DFT results

formula  space group  theory  result
NaBa4Ru3O12  P63mc  DFT (r2SCAN)  average volume of sodium atoms by Bader partitioning 6.9 Å³; average volume of barium atoms by Bader partitioning 22.5 Å³; average volume of ruthenium atoms by Bader partitioning 9.7 Å³; average volume of oxygen atoms by Bader partitioning 12.9 Å³
ScAu₂NiO₆  C2/c, No. 15  r²SCAN+U  average volume of nickel atoms by Bader partitioning 10.3 Å³; average volume of gold atoms by Bader partitioning 16.1 Å³; average volume of scandium atoms by Bader partitioning 8.6 Å³; average volume of oxygen atoms by Bader partitioning 12.2 Å³
NpThMgO₆  P-31c, No. 163  r²SCAN+U  average volume of magnesium atoms by Bader partitioning 4.7 Å³; average volume of thorium atoms by Bader partitioning 18.5 Å³; average volume of neptunium atoms by Bader partitioning 13.8 Å³; average volume of oxygen atoms by Bader partitioning 14.9 Å³
K2Li14Pb3O14  Immm  DFT (r2SCAN)  average volume of potassium atoms by Bader partitioning 21.2 Å³; average volume of lithium atoms by Bader partitioning 3.0 Å³; average volume of lead atoms by Bader partitioning 14.0 Å³; average volume of oxygen atoms by Bader partitioning 17.3 Å³
Tc₂CaBaO₈  P-3m1, No. 164  DFT (r2SCAN)  average volume of barium atoms by Bader partitioning 24.9 Å³; average volume of calcium atoms by Bader partitioning 12.3 Å³; average volume of technetium atoms by Bader partitioning 12.3 Å³; average volume of oxygen atoms by Bader partitioning 18.5 Å³
InScNiTe₃  Cmcm, No. 63  r²SCAN+rVV10  average volume of nickel atoms by Bader partitioning 15.0 Å³; average volume of scandium atoms by Bader partitioning 11.5 Å³; average volume of indium atoms by Bader partitioning 24.1 Å³; average volume of tellurium atoms by Bader partitioning 34.7 Å³
Au₂AgPd₆  C2/m, No. 12  DFT (r2SCAN)  average volume of palladium atoms by Bader partitioning 15.3 Å³; average volume of silver atoms by Bader partitioning 14.7 Å³; average volume of gold atoms by Bader partitioning 17.5 Å³
IrRu₂V  Ama2, No. 40  DFT (r2SCAN)  average volume of vanadium atoms by Bader partitioning 8.8 Å³; average volume of ruthenium atoms by Bader partitioning 14.5 Å³; average volume of iridium atoms by Bader partitioning 16.5 Å³